First-principles data

At the RPBE on r2SCAN geometries level, the point defect Nb_W in trigonal ditungsten carbide (P-31m) (remark: not checked against measurements) shows a dissolution energy of Nb with elemental bulk Nb and W as reference states of -1.02 eV.
At the optB86b-vdW on r2SCAN geometries level, Re on Sc's site in ScAl (Pm-3m) (rich limits set by the pure elements or spontaneous vacancies, ignoring other compounds) (remark: not checked against measurements) shows a solution energy of Re under Sc-rich conditions, relative to bulk Re of 1.80 eV and a solution energy of Re under Al-rich conditions, relative to bulk Re of 0.85 eV.
At the PBEsol on r2SCAN geometries level, the point defect Pt_Ta in hexagonal tantalum nitride (P-6m2) (remark: not checked against measurements) shows a dissolution energy of Pt with elemental bulk Pt and Ta as reference states of 4.65 eV.
At the RPBE on r2SCAN geometries level, the point defect Sc_Nb in hexagonal niobium disilicide (P6222) (remark: not checked against measurements) shows a dissolution energy of Sc with elemental bulk Sc and Nb as reference states of 0.53 eV.
At the PBEsol on r2SCAN geometries level, a vanadium dopant on a W site in tetragonal tungsten disilicide (I4/mmm) (remark: not checked against measurements; may not be converged with the cell's size) shows a dissolution energy of V with elemental bulk V and W as reference states of -0.45 eV.
At the r2SCAN level, the point defect Ar_i in tetragonal ruthenium dioxide (P42/mnm) (ground-state site, Ar next to 7 O and 1 Ru, Ru displaced from lattice positions, reference Ar(g)) (remark: not checked against measurements; run without spin, though r2SCAN would give the crystal moments; the small cell strains the interstitial, raising its energy) shows a solution energy without ZPE correction of 8.67 eV and a solution energy E_sol including zero-point energy of 8.73 eV.
According to r2SCAN+rVV10 on rescaled r2SCAN geometries, C bound to the Si vacancy in hexagonal tantalum disilicide (P6222) (C coordination: 5 Si + 5 Ta, vacancy E_f included, reference states: C (diamond) and pure Si) (remark: not checked against measurements) has a solution energy without ZPE correction of 3.45 eV.
According to RPBE on r2SCAN geometries, Fe on Si's site in TiSi2 (Cmcm) (the lowest of the inequivalent sites) (remark: not checked against measurements) has a dissolution energy of Fe with elemental bulk Fe and Si as reference states of 0.46 eV.
At the RPBE on r2SCAN geometries level, Pd on C's site in TiC (Fm-3m) (rich limits set by the pure elements or spontaneous vacancies, ignoring other compounds) (remark: not checked against measurements) shows a solution energy of Pd under Ti-rich conditions, relative to bulk Pd of 3.75 eV and a solution energy of Pd under C-rich conditions, relative to bulk Pd of 4.25 eV.
According to r2SCAN, Br bound to the Ni vacancy in trigonal Al3Ni2 (P-3m1) (Br uptake from HBr with H2 evolution, at a site bordered by 7 Al, counting the cost of creating the vacancy by moving one Ni to its elemental phase) (remark: not checked against measurements) has a solution energy without ZPE correction of 4.55 eV and a solution energy E_sol including zero-point energy of 4.55 eV.
According to RPBE on r2SCAN geometries, the point defect Ga_B in hexagonal zirconium diboride (P6/mmm) (remark: not checked against measurements; may not be converged with the cell's size) has a dissolution energy of Ga with elemental bulk Ga and B as reference states of 2.98 eV.
According to PBEsol on rescaled r2SCAN geometries, B trapped at a vacancy of N in Nb4N3 (I4/mmm) (the lowest of the inequivalent N sites, B next to 6 Nb, including the vacancy's formation, B taken from B2H6 with release of H2, removed N referred to the pure element) (remark: not checked against measurements; a site further from the vacancy may bind it more) has a solution energy without ZPE correction of 1.84 eV and a solution energy including r2SCAN zero-point energy of 1.53 eV.
At the PBEsol on r2SCAN geometries level, Ir on Al's site in RhAl (Pm-3m) (remark: not checked against measurements) shows a dissolution energy of Ir with elemental bulk Ir and Al as reference states of 3.27 eV.
At the RPBE on r2SCAN geometries level, the point defect K_Al in cubic AlOs (Pm-3m) (remark: not checked against measurements) shows a dissolution energy of K with elemental bulk K and Al as reference states of 8.57 eV.
At the optB86b-vdW on r2SCAN geometries level, V on Al's site in TiAl3 (I4/mmm) (the lowest of the inequivalent sites, rich limits set by the pure elements or spontaneous vacancies, ignoring other compounds) (remark: not checked against measurements) shows a solution energy of V under Ti-rich conditions, relative to bulk V of 0.31 eV and a solution energy of V under Al-rich conditions, relative to bulk V of 0.84 eV.
According to r2SCAN, one additional W atom in an amorphous SiOₓ network with x = 1.5 (charge 0 e, most stable site in each amorphous cell, cell-averaged) (remark: not checked against measurements; the glass is a bond-switching model) has a dissolution energy relative to bulk W of 4.25 eV and a solution energy (atomic W reference) of -3.67 eV.
According to optB86b-vdW on r2SCAN geometries, the point defect Ga_Si in orthorhombic titanium monosilicide (Pnma) (remark: not checked against measurements) has a dissolution energy of Ga with elemental bulk Ga and Si as reference states of 0.58 eV.
According to PBEsol on r2SCAN geometries, an extra In atom in amorphous Ti47N33O20 (relaxed from the largest voids, mean over sites) (remark: not checked against measurements; a learned potential made the glass; the glass settled further at some sites) has a dissolution energy relative to bulk In of 1.21 eV.
According to optB86b-vdW on r2SCAN geometries, the point defect Ge_C in hexagonal tungsten carbide (P-6m2) (chemical potentials bounded by the elemental phases or spontaneous vacancy formation, competing compounds not considered) (remark: not checked against measurements) has a solution energy of Ge under W-rich conditions, relative to bulk Ge of 4.17 eV and a solution energy of Ge under C-rich conditions, relative to bulk Ge of 4.66 eV.
At the PBEsol on r2SCAN geometries level, an extra Ni atom in amorphous La2Hf2O7 (charge +2, Fermi level at mid-gap, mean over cells' lowest sites) (remark: not checked against measurements; a learned potential made the glass) shows a dissolution energy relative to bulk Ni of 2.00 eV and a solution energy (atomic Ni reference) of -3.46 eV.
According to PBEsol on r2SCAN geometries, the point defect Cd_Nb in trigonal diniobium nitride (P-31m) (chemical potentials bounded by the elemental phases or spontaneous vacancy formation, competing compounds not considered) (remark: not checked against measurements) has a solution energy of Cd under Nb-rich conditions, relative to bulk Cd of 3.18 eV and a solution energy of Cd under N-rich conditions, relative to bulk Cd of 1.57 eV.
At the optB86b-vdW on r2SCAN geometries level, the point defect Ir_Ru in hexagonal ruthenium (P63/mmc) (remark: not checked against measurements) shows a dissolution energy of Ir, referenced to bulk Ir of -0.25 eV.
At the optB86b-vdW on r2SCAN geometries level, In on N's site in WN (Pm-3m) (rich limits set by the pure elements or spontaneous vacancies, ignoring other compounds) (remark: not checked against measurements) shows a solution energy of In under W-rich conditions, relative to bulk In of 4.61 eV and a solution energy of In under N-rich conditions, relative to bulk In of 5.70 eV.
At the r2SCAN level, an extra Zn atom in amorphous Hf41Si11N48 (relaxed from the largest voids, mean over sites) (remark: not checked against measurements; a learned potential made the glass) shows a dissolution energy relative to bulk Zn of 0.81 eV.